r²SCAN+rVV10 + transition-state theory with a kT/h prefactor gives a C dangling bond (backed by three C, a C on a Si site of the top layer) near the interface of SiO2 on the polar faces of 4H-SiC (model 4) (0.9 Å into the 4H-SiC from interface 1, the Si face, (0001), of 4H-SiC against SiO2, total charge 0, reaction: C-H + H′2 → C-H′ + HH′) (remark: one path at one site in one model; the same calculation in HSE06 missed its lab check) an order of magnitude, log10(k/s⁻¹), of the forward rate with zero-point vibrational energy correction at 125 °C of -38.1, an order of magnitude, log10(k/s⁻¹), of the forward rate with zero-point vibrational energy correction at 400 °C of -17.0, a log10 of the ZPE-corrected reverse rate constant in s⁻¹ at 125 °C of -38.1 and a log10 of the ZPE-corrected reverse rate constant in s⁻¹ at 400 °C of -17.0.
HISS + transition-state theory with a kT/h prefactor gives a dangling bond of O3≡Si• type near the SiO₂/Si₀.₇₅Ge₀.₂₅(001) interface (Si₀.₇₅Ge₀.₂₅ strained to Si) (3.6 Å into the amorphous SiO2 from interface 2, total charge 0, reaction: Si-H → bare Si + H on a nearby anion) (remark: one path at one site in one model; the same calculation in HSE06 missed its lab check) an order of magnitude, log10(k/s⁻¹), of the forward rate with zero-point vibrational energy correction at 125 °C of -37.6, an order of magnitude, log10(k/s⁻¹), of the forward rate with zero-point vibrational energy correction at 400 °C of -16.7, a log10 of the ZPE-corrected reverse rate constant in s⁻¹ at 125 °C of -2.7 and a log10 of the ZPE-corrected reverse rate constant in s⁻¹ at 400 °C of 3.9.
r²SCAN+rVV10 + transition-state theory with a kT/h prefactor predicts that the O_3≡Si• center near the Si(001)/nitrided SiO₂ interface (5.8 Å into the amorphous SiO2 from interface 1, total charge 0, reaction: Si• + H2 → Si-H + H) (remark: one path at one site in one model; the same calculation in HSE06 missed its lab check) has an order of magnitude, log10(k/s⁻¹), of the forward rate with zero-point vibrational energy correction at 125 °C of 10.2 and an order of magnitude, log10(k/s⁻¹), of the forward rate with zero-point vibrational energy correction at 400 °C of 11.5.
r²SCAN+rVV10 + transition-state theory with a kT/h prefactor gives a dangling bond of Ge3≡Ge• type near the Ge(001)/GeO₂ interface (1.5 Å into the Ge from interface 2, total charge 0, reaction: Ge• + HF → Ge-F + H) (remark: one path at one site in one model; the released atom ends up bonded, not free; more than one step, with one saddle converged; the reactants have a lower arrangement; not checked against measurements) an order of magnitude, log10(k/s⁻¹), of the forward rate with zero-point vibrational energy correction at 125 °C of -0.4 and an order of magnitude, log10(k/s⁻¹), of the forward rate with zero-point vibrational energy correction at 400 °C of 5.3.
r²SCAN+rVV10 + transition-state theory with a kT/h prefactor predicts that a two-Si-backed N dangling-bond trap near Si₃N₄ on polar-face GaN (5.2 Å into the amorphous Si3N4 from interface 1, the Ga face, (0001), of GaN against Si3N4, total charge 0, reaction: N• + H2 → N-H + H) (remark: one path at one site in one model; not checked against measurements) has an order of magnitude, log10(k/s⁻¹), of the forward rate with zero-point vibrational energy correction at 125 °C of 6.8, an order of magnitude, log10(k/s⁻¹), of the forward rate with zero-point vibrational energy correction at 400 °C of 9.6, a log10 of the ZPE-corrected reverse rate constant in s⁻¹ at 125 °C of 4.8 and a log10 of the ZPE-corrected reverse rate constant in s⁻¹ at 400 °C of 8.3.
LC-ωPBE + transition-state theory with a kT/h prefactor gives a Si dangling bond (backed by two Si and one O) near the interface of HfO2/nitrided SiO2 on Si(001) (0.4 Å into the Si from interface 1, the upper (001) face of Si against SiO2, total charge 0, reaction: Si• + H2 → Si-H + H) (remark: one path at one site in one model; the released atom ends up bonded, not free; the same calculation in HSE06 missed its lab check) an order of magnitude, log10(k/s⁻¹), of the forward rate with zero-point vibrational energy correction at 125 °C of 4.2 and an order of magnitude, log10(k/s⁻¹), of the forward rate with zero-point vibrational energy correction at 400 °C of 8.0.
HISS + transition-state theory with a kT/h prefactor predicts that regular O atom near the a-SiO₂/a-InGaZnO₄ interface (2.2 Å into the amorphous InGaZnO4 from interface 2, total charge +1, reaction: O-H → H on another O, sought towards the channel's middle) (remark: one path at one site in one model; not checked against measurements) has an order of magnitude, log10(k/s⁻¹), of the forward rate with zero-point vibrational energy correction at 125 °C of 5.2 and an order of magnitude, log10(k/s⁻¹), of the forward rate with zero-point vibrational energy correction at 400 °C of 8.6.
RPBE + transition-state theory with a kT/h prefactor gives a regular Si-Si bond near the interface of SiO2 on Si0.5Ge0.5(001) strained to Si (1.6 Å into the Si0.5Ge0.5 from interface 1, total charge 0, reaction: Si-Si + H2 → Si-H + H-Si) (remark: one path at one site in one model; the reactants have a lower arrangement; not checked against measurements) an order of magnitude, log10(k/s⁻¹), of the forward rate with zero-point vibrational energy correction at 125 °C of -4.7 and an order of magnitude, log10(k/s⁻¹), of the forward rate with zero-point vibrational energy correction at 400 °C of 2.7.